Computed values

Al₄Pd₂Sc in R3̄m
functional: PBEsol
volume: 16.3 Å³/atom

Fe₅O₈ in C2/m
functional: r2SCAN+U
density: 4.74 g/cm³
energy above competing phases: 116 meV/atom

HfNiTe₄ in P31m
functional: r2SCAN+rVV10
density: 7.86 g/cm³
energy above competing phases: 151 meV/atom
cohesive energy: 4.06 eV/atom
states at Fermi level: 0.60 per eV per atom

Ni₄ScSi₃ in Cmcm
functional: r²SCAN
net moment: 0.00 μB/atom

Nb7WMn4Ge2 in Pmm2
functional: r²SCAN
largest atomic moment: 2.90 μB
magnetisation: 0.00 T
size of the spin polarisation at Fermi level: 0.00 %
lead of parallel spins over the best other order: -95 meV per magnetic atom

orthorhombic bismuth selenide in Pnma
functional: G₀W₀@r2SCAN (with r2SCAN's spin-orbit coupling added)
computed least direct gap by G0W0 with spin-orbit coupling: 1.07 eV
computed excess of the least direct gap over the band gap by G0W0 with spin-orbit coupling: 0.00 eV

Mg3Co4Ge3 in P4/nmm
functional: r²SCAN
net moment: 0.22 μB/atom

ordered Zr₀.₅Ti₀.₅O₂ in P2/c
functional: AFQMC on cohesion (with the RPA's size correction)
cohesive energy by AFQMC: 7.08 eV per atom
share of the cohesive energy that comes from correlation: 36 %

lithium orthoniobate in C2/m
functional: HSE06
computed least direct gap: 5.48 eV

CoIr₂Sb in I4/mmm
functional: r²SCAN
shear modulus: 93 GPa
Young's modulus: 246 GPa

Al₂Mn₃MoGe₂ in P4̄m2
functional: r²SCAN
volume: 14.2 Å³/atom

TmWO₇P in P1̄
functional: r2SCAN+rVV10
volume: 12.3 Å³/atom